DFT results

[PBEsol on HSE06 geometries] diamond cubic elemental silicon, Ta_{i}, charge +1, spin 1, about C3v symmetry, nucleus: Si with 4 Si at 2.35 to 2.44 Å and 1 Ta at 2.75 Å, 2.75 Å from the atom with the most spin, mean of 3 alike (remark: the ground state is unsure; sensitive to the k-mesh; the isotropic part lacks core polarization): Si-29 contact hyperfine constant = -3.20 MHz, ²⁹Si dipolar hyperfine coupling T (A∥ = a_iso + 2T) = -5.25 MHz